With HSE06 ΔSCF on r2SCAN geometries, we obtain for an O atom (neighbours Ga at 1.82 Å (which has 4 O), Zn at 1.89 Å (3 O), Ga at 1.89 Å (4 O); 2.89 Å from the defect) at an O vacancy (charge +2; the missing O was bonded to 2 Ga and 2 Zn; nearest metals Ga at 1.9 Å, Zn at 2.2 Å, Zn at 2.3 Å, Ga at 3.3 Å and Zn at 3.6 Å) in amorphous Ga-Zn oxide (Ga:Zn = 1:1) (remark: not checked against measurements; a learned potential made the glass; includes a lasting rearrangement of the glass; without the cell's charged background, about 0.2 eV higher per unit of positive charge) an O 1s chemical shift in binding energy, referenced to the average of all O sites in the defect-free film of 0.53 eV.
Calculations on the Ge_Si-Hf_Si complex in β-Si3N4 (lowest-energy structure taken separately for each charge) with DD-r2SCAN (remark: not checked against measurements) yield a lowest principal elastic dipole moment at charge -2 and EF = Ev (positive sign: defect expands the lattice) of 9.6 eV, a middle eigenvalue of the elastic dipole tensor, charge state -2, EF at the valence band maximum (positive for lattice expansion) of 26.7 eV and an elastic dipole tensor, max. principal value (q = -2, EF at VBM, > 0 for expansion) of 43.4 eV.
Calculations on the reaction Ru(cymene)(tmm)* → Ru(cyclo[C(CH(CH3)2)CHCHC(CH2)CHCH])(tmm)* + H* on Ru(0001) precovered with 1.9 tmm per nm² (1.59 nm² cell, cymene: p-cymene, tmm: trimethylenemethane) with RPBE//rev-vdW-DF2 (remark: the barrier may be too high, as the path starts above the reactants' lowest state; any barrier to entering the layer is left out) yield an ETS relative to the gas-phase reactant of 3.44 eV.
Calculations on rutile TiO2 codoped with 1 In_Ti and 1 Sb_Ti per 16 f.u. (lowest-energy configuration found, relaxed to zero stress, space group P1, ideal rutile axes with a ≤ b, single domain at 0 K and constant strain) with r2SCAN+rVV10 with PBEsol's Born charges and ε∞ (remark: this method missed its lab check; the rutile cell can't hold a distortion that may lower it; functionals disagree on whether it's polar; seems to include a switch that may be irreversible; the cell is polar, so this may be a frozen ferroelectric's response; undoped rutile TiO2 comes out much too soft) yield an effective dielectric constant along the b axis over a ±1 MV/cm field range of 230, a b-axis induced polarization at E = 1 MV/cm (stiffer bias polarity) of 10.51 μC cm⁻², an energy storage density at 1 MV/cm along b, in the stiffer direction of 4.46 J/cm³, a change in polarization on applying 1 MV/cm along the softer of the ±b directions of 29.95 μC cm⁻² and a b-axis energy storage density (ESD) at 1 MV/cm in the softer sense of 4.58 J/cm³.
Calculations on single Sc atom on Se-deficient freestanding monolayer 1T-PtSe2, with a closest pair of Se atoms removed from the top and bottom surfaces with HSE06+rVV10 on r2SCAN+rVV10 geometries (remark: not checked against measurements; may not be converged; leaving the opening costs more; a lower state that displaces an atom of the sheet isn't counted) yield a trans-sheet penetration energy barrier measured from the deepest adsorption or binding site of 0.60 eV.
Calculations on a surface O atom (bonded to H and 2 Hf, and to Ti of the adsorbate; 1.0 Å below the adsorbate-free surface's top heavy atom) beside the adsorbed product of the step O-H* + Ti(OiPr)4 → O-Ti(OiPr)3* + iPrOH on (-111)-oriented monoclinic HfO2 with a hydroxylated surface holding 2.3 terminal OH, 2.3 bridged OH and 2.3 H2O per square nanometre (θ = 0.76 nm⁻²) with HSE06 ΔSCF on r2SCAN+rVV10 geometries (remark: its lab check passed, but had no case like this; the product may have lower forms) yield an O 1s binding energy (referenced to the vacuum level of the adsorbate-free surface, calibrated to one measured line) of 536.63 eV and a binding energy offset of the oxygen 1s photoemission peak from the substrate's own peak of 1.90 eV.
With r2SCAN, we obtain for substitutional Nb on the Ru site in amorphous Ru50Ti50 (mean value over the sites sampled) (remark: a learned potential made the glass) an electrons lost by Nb according to Bader charge analysis of 0.21 e, a Bader volume of Nb of 17.5 Å3, an atomic magnetic moment of Nb of 0 Bohr magnetons and a shortest interatomic distance from Nb of 2.52 Å.
With RPBE-D3//r2SCAN+rVV10, we obtain for Pt(MeCp)Me3 adsorbed on hydroxylated wurtzite ZnO(0001), with 5.6 bridging OH per nm² (0.92 intact molecules per nm²) (remark: not checked against measurements; partly dissociated, with a bond stretched by over 18%; the slab has an unscreened polarization field; a bond of the surface opens) an energy of adsorption, negative when adsorption is favorable of -1.81 eV.
Calculations on the removal of one surface atom as TiBr4(g) on bare anatase TiO2(001) after bromine-for-oxygen substitution (3.1 O nm⁻² replaced, Br:O exchange ratio 2:1) (cell area 1.28 nm²) with rev-vdW-DF2//r2SCAN+rVV10 (remark: not checked against measurements; a rebuilt layer, which a real surface needn't reach; an upper bound; the starting surface has a lower form) yield a removal energy of the most easily removed site found, with surface species providing any ligands of 2.90 eV.
Calculations on the Li_Zn-F_i complex in InGaZnO4 [P2/m] (cation-ordered structure, total magnetic moment 4 μB for q = +2 and 3 μB for q = +1) with HSE06 (remark: the same atoms are lower as another defect; such energies were too low in their lab check) yield a vertical emission energy for radiative capture of an electron by the defect in charge state +2 of 1.65 eV and an E_opt (vertical), hole photoionization to the valence band from charge +2 of 1.37 eV.
Calculations on a Ga atom (bonded to 5 O; 3.20 Å from the defect) at an O vacancy (charge +2; the missing O was bonded to 3 Ga; nearest metals Ga at 1.8 Å, Ga at 2.0 Å, Ga at 2.4 Å, Ga at 3.2 Å and Ga at 3.2 Å) in amorphous Ga-Zn oxide (Ga:Zn = 5:1) with LAK on r2SCAN geometries (remark: such values missed their lab check; a learned potential made the glass) yield a ⁷¹Ga C_Q of -18.6 MHz.
Calculations on an O atom (bonded to 2 In and 1 Zn; 3.10 Å from the defect) at interstitial H (charge -1; as a hydroxyl; nearest metals Zn at 2.4 Å, In at 2.8 Å, In at 2.9 Å, In at 3.0 Å and In at 3.1 Å) in amorphous In-Zn oxide (In:Zn = 2:1) with HSE06 on r2SCAN geometries (remark: such values missed their lab check; a learned potential made the glass; metals trap two of the electrons, and in HSE06 such forms are almost never as stable as charge +1) yield a ¹⁷O NMR quadrupolar coupling parameter C_Q of 3.45 MHz.
Calculations on a H_Se center in ordered Mg0.25Zn0.75Se [P-43m] (ordered alloy) with HSE06 (remark: the host's gap may be too narrow; this method missed its lab check) yield a (+1/-1) charge transition level above the VBM of 2.23 eV and a (+1/-1) charge transition level below the CBM of 0.40 eV.
Calculations on cubic rocksalt (B1) AlN with indium and yttrium substituting 12.5% and 12.5% of the cations, respectively (zero external stress, random alloy modelled by one Al36In6Y6N48 SQS) with LDA (remark: not checked against measurements) yield an a-axis length of 4.235 Å.
Calculations on a Mo atom (bonded to 6 C, and to 2 Cu of the surface) of intact adsorbed Mo(CO)6 on bare Cu2O (111) substrate (θ = 0.81 nm⁻²) with r2SCAN+rVV10 (remark: another termination may be more stable; the surface is metastable, as it has a lower form; partly dissociated, with a bond stretched by over 18%; includes a rearrangement of the slab; a bond of the surface opens) yield a minimum bond distance r_min(Mo–C) of 2.00 Å, a longest Mo-C bond distance of 2.43 Å, a shortest Mo–Cu bond length to the surface of 2.77 Å, a longest Mo–Cu(surf) bond length of 2.91 Å and a height relative to the topmost heavy atom of the surface before adsorption of 1.8 Å.
Calculations on the (0001) surface of Ti5Si3 [P6_3/mcm] (Mn5Si3-type structure, 15.3 Å slab, relaxed in the 1×1 cell, cut between atomic planes 1.28 Å apart, with Ti outermost on one side and Ti and Si on the other, on the side cut with Ti outermost, for the Ti atom 1.42 Å below the outermost atom) with r2SCAN (remark: r2SCAN probably overstates the clean faces' magnetism) yield an out-of-plane displacement Δz from the bulk site (positive outward) of -0.14 Å, a displacement parallel to the surface from the ideal bulk site of 0.01 Å, a Bader charge of 1.02 e, a closest Ti-Si contact of 2.565 Å and a magnetic moment on the atom of 0.61 Bohr magnetons.